Simulation summary

| crystal | space group | case | method | energy relative to the unstrained cell [meV/atom] | shear stress [GPa] |
|---|---|---|---|---|---|
| CB4Cl6O | R3m, no. 160 | shear strain of +3% between the [0001] and [11-20] directions | r2SCAN+D3(BJ) | 0.232 | 0.114 |